compound; symmetry; case; method; remark; result
gas-phase dissociative electron attachment e⁻ + TeCl(NEt2) → Te(NEt2)⁻ + Cl; -; -; ωB97M-V//ωB97X-D3(BJ); not checked against measurements; 0 K thermochemical limit for the reaction 1.08 eV
adsorbate-free GaN(101̄0); -; ordered monolayer of the alcohol C18H38O (R-OH → RO* + H*, R = octadecyl, H* on a surface anion), Γ = 2.43 molecules nm⁻², 2/cell; rev-vdW-DF2; "this kind of calculation missed its lab check; such tilts were far too large"; mean chain tilt from the substrate normal 65.5 degrees
single Cu adatom at an A step (with a square microfacet) of Zn(0001); -; -; transition-state theory on r²SCAN+rVV10; "this method missed its lab check on barriers; the adatom is metastable, as it's lower once it enters or rearranges the surface; only a scale, as the barrier is under 3 kT"; "step-down hop rate per path at 25 °C 1.8e+12 s⁻¹; step-down hop rate per path at 100 °C 1.8e+12 s⁻¹; step-down hop rate per path at 250 °C 1.8e+12 s⁻¹; step-down hop rate per path at 400 °C 1.9e+12 s⁻¹"
free-standing (010) slab of antipolar orthorhombic (Pbca) ZrO₂ with 6 cation layers; -; indexed with a = 10.1 Å, b = 5.3 Å, c = 5.1 Å, coverage of 5 H₂O per 51 Å² on each surface; PBEsol on r²SCAN+rVV10 geometries; "the same calculation in r2SCAN+rVV10 missed its lab check; the bare film is only metastable"; adsorption energy per H₂O relative to the bare film (negative if favorable) -1.202 eV
wurtzite AlN; P63mc; As on Al's site, net spin 0 μB at charge +2 and 1 μB at charge +1; HSE; "one charge is never the lowest (negative U); such barriers missed their lab check, and real ones can be far lower"; "Marcus barrier for electron capture in charge state +2 0.06 eV; classical barrier for hole capture at charge state +1 (configuration-coordinate diagram) 0.88 eV; Marcus barrier height for hole trapping at the defect with charge +1 0.88 eV"
zinc-blende SiGe; F4̄3m; Si-site Ag, an ordered alloy, charge -2, spin 1/2, about C1 symmetry, nucleus: Ge with 4 Si at 2.40 to 2.41 Å, 3.89 Å from the atom with the most spin; HSE; the isotropic part lacks core polarization; "isotropic component of the germanium-73 hyperfine tensor -13.5 MHz; anisotropic ⁷³Ge hyperfine coupling constant b (A∥ = a + 2b) -1.86 MHz"
Al(ads) on Rh(111) predosed with Al to 11.9 atoms per nm²; -; simulation cell of 1.01 nm² in the surface plane; rev-vdW-DF2; "the surface itself rearranges; the layer rearranges into a higher form than its reference, and a lower one may exist; the search may have missed a lower arrangement of the layer"; "net Bader charge of the adsorbate 0.93 e; Δφ on adsorption -0.02 eV; ω_max of the adsorbate (harmonic) 244 cm-1"
amorphous Ta3N5; -; reaction Ta-N + HCl → Ta-Cl + H-N of one molecule with one Ta-N bond, at one 1.89 Å bond picked for a low transition state, with the attacked Ta bonded to 5 N, and the leaving N to 3 Ta at angles of 93° and 172° to the bond, in the product; r²SCAN+rVV10; "a learned potential made the glass; other bonds change too; the molecule splits at another bond first; the attacked bond doesn't fully break"; "net charge on the attacked Ta by Bader partitioning 2.56 e; Bader charge on the leaving N atom -1.48 e; net Bader charge on the reacting molecule's Cl -0.60 e; Bader charge of the transferred hydrogen 0.46 e"